With BEEF-vdW, we obtain for Ta2Ag2C (R-3m) a volume of 16 Å³/atom. With OFR2, we obtain for GaCoRuTa (F-43m) (+2% biaxial strain in the (111) plane) a volume of 14 Å³/atom. Calculations on Mg2Pd6B (Fm-3m) with r²SCAN yield a volume of 15 Å³/atom. With MACE-MPA-0 (machine-learned potential), we obtain for CoPd6 (C2/m) a volume of 15 Å³/atom.